Calculated properties

With PBEsol, we obtain for orthorhombic FeGe3Mn2 [No. 65] an electronic density of states near the Fermi level (within about 0.4 eV) of 0.547 states/eV per atom, a DOS spin polarization near E_F of -20.30 % and a highest spin moment of any atom of 1.901 μB. Calculations on a neutral B vacancy (3-fold site) in Mn3AlB4 [Pmmm] (32-atom cell) with PBEsol yield an electronic density of states near the Fermi level (within about 0.4 eV) of 0.565 states/eV per atom, a DOS spin polarization near E_F of 17.42 %, a net spin magnetic moment per cell of 6.768 μB and a highest spin moment of any atom of 1.377 μB. Calculations on a neutral Pt vacancy (6-fold site) in hexagonal B2BaLaPt8 [No. 191] (36-atom simulation cell) with r2SCAN+SOC yield an electronic density of states near the Fermi level (within about 0.4 eV) of 0.388 states/eV per atom. With TASK, we obtain for a neutral La vacancy (next to 7 Sn) in La4AlSn3 [Pmm2] (32-atom cell) an electronic density of states near the Fermi level (within about 0.4 eV) of 0.661 states/eV per atom. With HSE06, we obtain for Nb substituting for Ta in TaRu3B [Pm-3m] (1 in 8) an electronic density of states near the Fermi level (within about 0.4 eV) of 0.204 states/eV per atom. With PBEsol, we obtain for cubic AlGaOSc6 [No. 216] an electronic density of states near the Fermi level (within about 0.4 eV) of 0.959 states/eV per atom, a modulus of rigidity (Hill average) of 51.39 GPa, a Young's modulus E in the Hill approximation of 128.4 GPa, a maximum phonon frequency at Γ (simulation cell) of 464.9 1/cm, an enthalpy of mixing ΔH_mix from the Fm-3m end members Sc6Ga2O and Sc6Al2O of 0.984 meV/atom and a Poisson's ratio (Voigt–Reuss–Hill average) of 0.250. With HISS, we obtain for O substituting for N in Ni3N [P6322] (1 in 6) (remark: doubtful: the cell isn't fully relaxed) an electronic density of states near the Fermi level (within about 0.4 eV) of 0.343 states/eV per atom. Calculations on Zn substituting for Al in NbNi2Al [P63/mmc] (1 in 8) with LDA (remark: doubtful: the average over energy may be far from the value at the Fermi level itself, and can even change the other way) yield an electronic density of states near the Fermi level (within about 0.4 eV) of 0.586 states/eV per atom. With PBEsol, we obtain for Cd substituting for Sb in hexagonal PSbTi2 [No. 194] (25% Cd substitution) an electronic density of states near the Fermi level (within about 0.4 eV) of 0.579 states/eV per atom. With r2SCAN+SOC, we obtain for a neutral C vacancy (site 3 of 4) in Ta7NbC8 [P2/m] (32-atom cell) an electronic density of states near the Fermi level (within about 0.4 eV) of 0.316 states/eV per atom. Calculations on O substituting for C (site 1 of 2) in trigonal C2N3Nb4W [No. 156] (on 1 of 8 sublattice sites) with PBEsol yield an electronic density of states near the Fermi level (within about 0.4 eV) of 0.275 states/eV per atom. Calculations on Mg3ZnAl3 [P63/m] with PBEsol (remark: doubtful) yield an electronic density of states near the Fermi level (within about 0.4 eV) of 0.376 states/eV per atom.